First-principles data

1. bare, unpassivated (001) surface of the C54 polymorph of TiSi$_2$, Si atom (bonded to 4 Cl) of intact adsorbed SiCl4, coverage 0.64 × 10¹⁴ cm⁻²: RPBE ΔSCF on r2SCAN+rVV10 geometries (remark: its lab check passed, but had no case like this; the thin slab distorts; the surface is metastable, as it has a lower form; at best metastable, as a reacted form is lower) BE(Si 2p3/2) relative to the Fermi edge with single-line experimental calibration 103.17 eV, Si 2p3/2 relative binding energy (substrate line set to zero) 4.09 eV
2. bare α-Al2O3(0001), Si atom (in C4H12NSi; bonded to 2 C and N, and to O of the surface) of reacted SiMe2(NMe2)2 (split into C4H12NSi (on Al and O) and C2H6N (on Al)), coverage 0.73 per nm²: HSE06 ΔSCF on r2SCAN+rVV10 geometries (remark: its lab check passed, but had no case like this; other products may be lower) Si 2p3/2 binding energy (referenced to the vacuum level of the adsorbate-free surface, calibrated to one measured line) 106.72 eV
3. OH- and H-passivated Si(100)-2×1 (one of each per dimer, OH lining one side of the row and H the other), surface Si atom (bonded to 4 Si; 2.8 Å below the surface's top heavy atom; one of 8 alike): r2SCAN ΔSCF on r2SCAN+rVV10 geometries vacuum-referenced Si 2p3/2 core-level binding energy calibrated against one experimental peak 103.48 eV, Si 2p3/2 relative binding energy (substrate line set to zero) -0.09 eV, Si 2p3/2 BE shift from the substrate line (initial-state part only) -0.17 eV, final-state term of ΔE$_B$(Si 2p3/2) relative to the substrate peak 0.08 eV
4. NH$_2$/NH-terminated β-Si$_3$N$_4$(0001) with 6.0 NH$_2$ nm⁻² and 6.0 NH nm⁻², Si atom (in H4NSi; bonded to 2 H and N, and to N of the surface) of the adsorbed product of the step N-SiH2I* + NH3 → N-SiH2(NH2)* + HI (earlier: SiH2I2 binds at N-H and loses I as HI), coverage 0.67 × 10¹⁴ cm⁻²: HSE06 ΔSCF on r2SCAN+rVV10 geometries (remark: its lab check passed, but had no case like this; the product may have lower forms) Si 2p3/2 binding energy (referenced to the vacuum level of the adsorbate-free surface, calibrated to one measured line) 105.41 eV, Si 2p3/2 relative binding energy (substrate line set to zero) 0.73 eV
5. dried amorphous SiO$_2$ substrate with exposed, strained silicon sites and 1.4 × 10¹⁴ free OH groups per cm², Si atom (bonded to H and 3 C) of intact adsorbed SiHMe3, coverage 0.69 × 10¹⁴ cm⁻²: HSE06 ΔSCF on r2SCAN+rVV10 geometries (remark: its lab check passed, but had no case like this; one small patch, and a learned potential made the glass; the surface is metastable, as it has a lower form; at best metastable, as a reacted form is lower) Si 2p3/2 binding energy (referenced to the vacuum level of the adsorbate-free surface, calibrated to one measured line) 107.14 eV, Si 2p3/2 relative binding energy (substrate line set to zero) -1.71 eV
6. bare NiSi(010), in the setting Pnma, whose b is the shortest axis, surface Si atom (bonded to 4 Ni and Si, and to Cl of the adsorbate; level with the adsorbate-free surface's top heavy atom) beside intact adsorbed BCl3, coverage 0.89 per nm²: PBEsol ΔSCF on r2SCAN+rVV10 geometries (remark: its lab check passed, but had no case like this; the thin slab distorts; the surface is metastable, as it has a lower form; at best metastable, as a reacted form is lower) BE(Si 2p3/2) relative to the Fermi edge with single-line experimental calibration 100.05 eV, Si 2p3/2 relative binding energy (substrate line set to zero) 0.28 eV
7. AlN(10-10), with one NH2 on each top Al and one H on each top N, Si atom (in C3H9Si; bonded to 3 C, and to N of the surface) of the adsorbed product of the step N-H* + SiMe3(NMe2) → N-SiMe3* + HNMe2, coverage 1.08 per nm²: r2SCAN ΔSCF on r2SCAN+rVV10 geometries (remark: its lab check passed, but had no case like this; the product may have lower forms) Si 2p3/2 binding energy (referenced to the vacuum level of the adsorbate-free surface, calibrated to one measured line) 104.66 eV
8. bare Ru(0001), Si atom (in C2H6NSi; bonded to N, and to 3 Ru of the surface) of reacted SiH3(NMe2) (split into C2H6NSi (on Ru) and 3 × H (on Ru)), coverage 0.99 per nm²: RPBE ΔSCF on r2SCAN+rVV10 geometries (remark: its lab check passed, but had no case like this; other products may be lower) BE(Si 2p3/2) relative to the Fermi edge with single-line experimental calibration 99.58 eV
9. Si-terminated bare CoSi$_2$(111) surface (outermost trilayer Si-Co-Si), surface Si atom (bonded to 3 Co and Si, and to I of the adsorbate; level with the adsorbate-free surface's top heavy atom; one of 2 alike) beside reacted SiH2I2 (split into SiH2 (on Co and Si) and 2 × I (on Co and Si)), coverage 0.91 × 10¹⁴ cm⁻²: r2SCAN ΔSCF on r2SCAN+rVV10 geometries (remark: its lab check passed, but had no case like this; other products may be lower) BE(Si 2p3/2) relative to the Fermi edge with single-line experimental calibration 99.06 eV, Si 2p3/2 relative binding energy (substrate line set to zero) -0.33 eV, Si 2p3/2 BE shift from the substrate line (initial-state part only) -0.07 eV, final-state term of ΔE$_B$(Si 2p3/2) relative to the substrate peak -0.26 eV